{"compound": "GdY2Sc3O6(O2)3", "space_group": "Cm", "method": "PBE0", "formation enthalpy [eV per atom]": -3.00}
{"compound": "CaBiAlTiO6", "space_group": "R3", "method": "DFT (r2SCAN)", "average volume per atom [Å³ per atom]": 11.3}
{"compound": "ramsdellite TiO2", "space_group": "Pnma", "method": "hybrid DFT (HSE06)", "net magnetization [μ_B/atom]": 0.00}
{"compound": "Fe2RhPt2Al", "space_group": "P2/m", "system": "(001) surface plane, slab: large", "method": "RPBE", "O adsorption energy (RPBE) [eV]": 0.23}
{"compound": "Mg2CdS3", "space_group": "C2/m", "method": "DFT (r2SCAN)", "net magnetization [μ_B/atom]": 0.00}
{"compound": "Ca4Ni11FeO16", "space_group": "R-3m", "method": "r²SCAN+U", "remark": "the magnetic order is undecided", "net magnetization [μ_B/atom]": 0.19}
{"compound": "Hf5TaC4", "space_group": "C2/m", "method": "DFT (r2SCAN)", "modulus of rigidity [GPa]": 73, "E-modulus [GPa]": 195}
{"compound": "Ir2In2Sn", "space_group": "Pcca", "system": "(102) surface plane", "method": "DFT (r2SCAN)", "surface energy [J/m²]": 1.25}
{"compound": "N-Nb2O5", "space_group": "C2/m", "experiment": "Nb2O5 (orthorhombic, Pbam): band gap = 3.5 eV; Nb2O5 (phase not stated): band gap = 3.4 eV (approximate), density = 4.7 g/cm³", "method": "hybrid DFT (HSE06)", "calculated minimum direct band gap [eV]": 3.61, "calculated band gap including spin-orbit coupling [eV]": 3.19, "crystal density [g/cm3]": 4.51, "energy above the lowest-energy combination of other phases [meV/atom]": -76}
{"compound": "Ba4SrAs4", "space_group": "Cmce", "system": "(112) surface plane", "method": "DFT (r2SCAN)", "surface energy [J/m²]": 0.63}
{"compound": "cubic Dy2Ge2O7", "system": "ion: Cu, by: interstitial, directions: 1", "method": "a learned potential (on structures that it relaxed and DFT didn't)", "lowest barrier to long-range interstitial Cu migration from a machine-learned interatomic potential [eV]": 2.00}
{"compound": "Ti4Ta2C5", "space_group": "C2/m", "system": "O in dilute solid solution", "method": "DFT (r2SCAN)", "C-site substitutional solution enthalpy of O [eV]": -4.92, "solution energy of O on the C site at saturation [eV]": 0.53, "misfit volume of substitutional oxygen on the carbon sublattice [Å3]": -1.0}
{"compound": "Ca5Zn7Mo6O30", "space_group": "P1", "method": "DFT (r2SCAN)", "separation between the self-trapped electron level and the bottom of the conduction band [eV]": 1.79, "self-trapping energy EST for electrons [eV]": 0.84, "self-trapping energy EST of an electron polaron on a metal or metalloid atom [eV]": 0.84}
{"compound": "Hf5Si3N", "space_group": "P63/mcm", "system": "(11-22) surface plane", "method": "DFT (PBEsol)", "surface energy [J/m²]": 2.17}
{"compound": "K5As4", "space_group": "P21/c", "experiment": "K5As4 (C2/m): formation enthalpy = -452.7 kJ/mol (298 K)", "method": "DFT (PBEsol)", "formation enthalpy [eV per atom]": -0.35}
{"compound": "Sr5Ta4O15", "space_group": "P-3m1", "system": "(10-13) surface", "method": "DFT (r2SCAN)", "surface energy [J/m²]": 1.13}